Mg-Pd-Zn compound Mg₄PdZn₂ (R-3m, #166), (0001) facet, 21.6-Å-thick slab / BEEF-vdW / E_vac − EF: 3.58 eV
Mn-Fe-Co compound Mn₂Fe₅Co (P3m1, #156) / DFT-r2SCAN / c33: 638.5 GPa / c44: 170.5 GPa / Poisson's ratio (Voigt–Reuss–Hill average): 0.261 / polycrystalline longitudinal sound velocity: 7.737 km s⁻¹ / isotropic aggregate VS: 4.399 km s⁻¹ / Debye temperature (elastic): 676.1 K
α-SnO (P4/nmm), Fe substituting for Sn, 1 in 16 / r2SCAN+rVV10 / density of states within about 0.4 eV of the Fermi energy: 0.028 states/eV per atom / spin polarisation of the electronic states near the Fermi level: -12.06 % / total magnetic moment per cell: 4 μB / largest atomic spin magnetic moment: 3.499 μB
Cr₄AgZnTe₂Se₆ (R3m, #160) / PET-OMat-S (machine-learned potential) / polycrystalline shear modulus in the Voigt-Reuss-Hill approximation: 22.05 GPa / VRH-averaged elastic modulus E: 59.13 GPa / highest zone-center phonon frequency of the computed cell: 266.1 cm⁻¹ / excess enthalpy over a mechanical mixture of F-43m Cr₄AgZnTe₈ and F-43m Cr₄AgZnSe₈: 14.24 meV per atom / Poisson's ratio (Voigt–Reuss–Hill average): 0.341 / polycrystalline longitudinal sound velocity: 3.978 km s⁻¹
zinc sulfide ZnS (Cm, #8), germanium incorporated on the sulfur sublattice (Ge_S) (site 4 of 5), 1-in-20 replacement / r2SCAN+D3(BJ)-ATM (remark: doubtful) / substitution energy E_sub: 4.50 eV
Ir-Cu compound Ir₂Cu₃ (R-3m, #166), (10-11) facet, 6.9-Å-thick slab / DFT-r2SCAN / density of states within about 0.2 eV of the Fermi energy: 0.662 states/eV per atom
Mo-Al compound MoAl₅ (P6₃22, #182), tin incorporated on the aluminum sublattice (Sn_Al) (site 2 of 3), 1-in-30 replacement / DFT-PBEsol / density of states within about 0.4 eV of the Fermi energy: 0.204 states/eV per atom
Fe₂Rh₈Zn₂SnPb₃ (I4/mmm, #139) / DFT-PBEsol / cell volume per atom: 15.3 Å3/atom
Pt-Co-Al compound Pt₂Co₅Al₇ (P2/m, #10) / SevenNet-l3i5 (machine-learned potential) / K0: 193 GPa
Mg-La-Sc-Pd compound MgLaSc₂Pd₄ (R-3m, #166), (11-20) facet, 11.4-Å-thick slab / HSE03 (remark: doubtful: it includes the strain energy of another functional's geometry) / surface energy: 1.15 J/m²
Ba3In2Sb4 (C2/m) / DFT-PBEsol / cell volume per atom: 35.3 Å3/atom
Mn-Fe-Co compound Mn₃FeCo₁₀ (Pm, #6) / DFT-r2SCAN (remark: doubtful) / net magnetization: 1.73 μ_B/atom
(100) Ga₅N₂P₂As surface (Imm2, #44), 7.3-Å-thick slab / GAM / electron affinity: 4.10 eV
In₅Cl₃I₂ (C2/m, #12) / DFT-HSE06 / lattice parameter along the a axis: 16.58 angstrom / unit-cell parameter b: 4.755 angstrom / lattice parameter c: 11.83 angstrom / theoretical density: 4.105 g/cc / mean nearest-neighbour distance: 3.142 angstrom / conventional-cell β: 125.8 deg
Ti-Ta-Nb-Ru compound Ti₃TaNb₂Ru₆ (P-3m1, #164) / BLYP / density of states within about 0.4 eV of the Fermi energy: 1.193 states/eV per atom
fcc Fe (Fm-3m), Cd substituting for Fe, 1 in 27 / DFT-HSE06 (remark: doubtful: it includes the strain energy of another functional's geometry) / substitution energy E_sub: 1.15 eV